Sc4Pt2CuZn in C2/m by DFT (PBEsol) => DOS within ~0.4 eV of E_F 0.652 states/eV per atom